According to PW6B95-D3(BJ)//ωB97X-D3(BJ), the gas-phase conversion of Al(C2H5)3 to Al(CH3CH2O)(C2H5)2 via protonolysis by CH3CH2OH with release of C2H6 has a reaction enthalpy at 298 K of -155.9 kJ/mol.

According to harmonic transition-state theory on rev-vdW-DF2, the reaction TiCpCl3* + Si* → TiCpCl2* + SiCl* on Si/Ti-terminated C54-TiSi2(131) (axes a < b < c) (remark: this method missed its lab check on barriers; the barrier may be too low, as DFT didn't follow the whole path) has a log10 of the forward rate constant in s⁻¹ (200 °C, per site at unit coverages) of 5.4, a log10 of the forward rate constant in s⁻¹ (300 °C, per site at unit coverages) of 6.6, a log10 of the forward rate constant in s⁻¹ (400 °C, per site at unit coverages) of 7.4 and a log10 of the backward rate constant in s⁻¹ (300 °C, per site at unit coverages) of 2.6.

At the HSE06 level, Al on Zn's site near the interface of amorphous Al2O3 on ZnO(11-20) (distance from interface 1 into the ZnO: 2.3 Å) (remark: one site in one model; shallow levels aren't counted) shows a stable charge across the gap of ZnO of 1 e.

At the r2SCAN level, Mg on Si's site next to P on Si's site in alpha-quartz SiO2 (space group P3221) (net spin 0 μB at charge +1 and 1 μB at charge 0, in a metastable form at charge 0) (remark: it has rearranged away from the named sites; the spin is unsure; one charge would lose its carrier to a band; such energies were too low in their lab check) shows a vertical emission energy if radiative (electron capture at charge +1) of 1.29 eV and a vertical photoionization energy (hole release from charge +1) of 5.31 eV.